Formula & Space group & System & Method & Remark & CBM effective mass [m_0] & experimental value \\
\hline
RbSnF3 & Pm-3m & - & GGA-PBE & - & 0.40 & - \\
ordered Cd0.4Zn0.6S0.8Se0.2 & R3m & at 1 GPa & r2SCAN+rVV10 & - & 0.17 & - \\
ordered AlSe0.5S0.5 & R3m & - & optB88-vdW & - & 0.48 & - \\
Ba3WO6 & R-3 & +1.6% biaxial strain in the (0001) plane & GGA-PBEsol & - & 1.01 & - \\
Mg2TiSiO6 & R3 & -3.6% uniaxial strain along [0001], other dimensions held & GGA-PBEsol & - & 2.25 & - \\
LaLuSi2O7 & C2 & +6.75% shear strain between [100] and [010] & GGA-PBE & - & 0.55 & - \\
SnSe & - & sheet & GGA-PBEsol & - & 0.08 & - \\
TaNbSe2S2I4 & - & sheet, +0.75% uniaxial strain in its plane, at right angles to a shortest lattice vector & GGA-PBEsol & doubtful & 0.96 & - \\
ordered ZnSe0.2Te0.8 & Imm2 & - & LDA & - & 0.09 & - \\
Ga5AlP6 & Pm & +3% biaxial strain in the (001) plane, other dimensions held & GGA-PBEsol & - & 0.19 & - \\
W2TeO9 & Cmmm & - & GGA-PBE & doubtful & 0.26 & - \\
ordered W0.5Mo0.5Te2 & Pmmn & +1.5% uniaxial strain along [001] & LDA & doubtful & 0.69 & - \\
Li2NbBiO6 & R3 & +3% biaxial strain in the (0001) plane & optB88-vdW & - & 0.68 & - \\
ordered W0.25Mo0.75Se2 & Pmm2 & -0.75% biaxial strain in the (010) plane & optB88-vdW & doubtful & 0.86 & - \\
Zn3SSe2 & P3m1 & -0.5% uniaxial strain along [1-100] & LDA & - & 0.11 & - \\
ZnSiP2 & I-42d & on the lattice of ZnGeP2 & WC & doubtful & 0.32 & unstrained ZnSiP2 (I-42d): electron mass 0.4 m_e (single crystal) \\